We ran PBEsol on monoclinic Zr2TiSnS8 [C2/c] (remark: doubtful: it includes the strain energy of another functional's geometry) and found that its E_rel (reference: C2/m ordering, 67% unlike pairs) is -2.893 meV per atom.